trigonal Cu2 K1 Na1 Te2 [P-3m1], (11-20) face, 6.6 Å slab; r²SCAN; computed band gap E$_g$ 1.95 eV
trigonal As2 Bi4 S3 [P-3m1], As-site Ge, substituted fraction x = 1/8; HSE06+D3(BJ); substitutional energy 1.45 eV
Cs2MnSnTe4 [P-1]; r²SCAN; computed maximum gap around the Fermi energy 1.162 eV; computed E$_{LUMO}$ − E$_{HOMO}$ 1.162 eV
rhombohedral Sr1 Zn3 [R-3m], (11-20) face, 8.6 Å slab; PBEsol; surface formation energy 0.87 J/m²
triclinic Br2 I1 In1 K1 [P1]; PET-OMAD-S+D3(BJ) (machine-learned potential); cell volume per atom 35.0 Å³/atom
monoclinic B1 Cs3 P2 [C2/c], P-site Sn, substituted fraction x = 1/8; HSE06; computed maximum gap around the Fermi energy 0.958 eV; computed E$_{LUMO}$ − E$_{HOMO}$ 0.709 eV; net spin magnetic moment per cell 1 μ_B; max. atomic spin moment m$_s$ 0.268 μ_B
tetragonal In1 Pt2 Pu2 [P4/mbm], (100) face, 7.6 Å slab; r²SCAN (remark: not the ground state); workfunction 3.12 eV
Sn6PbGeSi4 [C222]; r²SCAN+rVV10; E$_{form}$ 0.17 eV/atom